DFT results

* Al1 N1 Ni1 O1 (P4/nmm), (100) slab, 7.1 Å slab: r2SCAN N(E) within ~0.2 eV of EF 0.410 states/eV per atom
* Cd4HgS4Se (P1), As substituting for S (site 4 of 4), 1 in 16: PBEsol theoretical largest eigenvalue gap in the neighborhood of the Fermi level 0.329 eV, theoretical energy of the lowest unoccupied state relative to the highest occupied state 0.000 eV
* Ga1 Ni8 Y3 (Cm), neutral antisite gallium on the yttrium sublattice (Ga_Y) (next to 1 Ga, 12 Ni and 3 Y), 36-atom supercell: HISS N(E) within ~0.4 eV of EF 0.465 states/eV per atom
* Pt1 Sc3 Si2 Zn3 (P-62m), (10-10) slab, 16.9 Å slab: MACE-MPA-0 (machine-learned potential) surface formation energy 1.5 J/m2
* C2 Mo1 Si1 (R3m): r2SCAN formation energy from the elements 0.2 eV atom⁻¹
* Cu1 P2 Pd7 (I4/mmm): r2SCAN+SOC (remark: doubtful: it includes the strain energy of another functional's geometry) formation energy from the elements -0.4 eV atom⁻¹
* Pt5Au4 (I4/mmm), neutral Pt vacancy (next to 6 Au and 6 Pt), 27-atom cell, Pt-rich: r2SCAN E_f 0.7 eV
* I1 Pt1 Sr2 (P2_1/m), (010) slab, 8.9 Å slab: HSE06 (remark: doubtful: it includes the strain energy of another functional's geometry) surface formation energy 0.5 J/m2
* ZrNb2Mo2 (Cmcm), (001) surface, 7.0 Å film: HSE03 theoretical bandgap energy 0.0 eV
* Ca1 Fe4 Si4 Zr1 (P4/mmm), neutral silicon vacancy (V_Si) (4-fold site), 40-atom supercell: PBEsol average displacement of first-nearest-neighbor atoms away from the defect site -0.203 Å, maximum host-atom displacement 0.210 Å
* As2 Ba1 Cu2 O2 Sr3 (Pm): MACE-MPA-0 (machine-learned potential) V/N 22 A^3/atom
* B2 Cr1 Ir5 Sc2 (P4/mbm), gallium at the boron position (Ga_B), site fraction 1/8: PBEsol ΔE_sub 1.4 eV